1. Ba₆Mg₁₁F₃₄ (space group P-1, triclinic): HSE calculated band gap 9.04 eV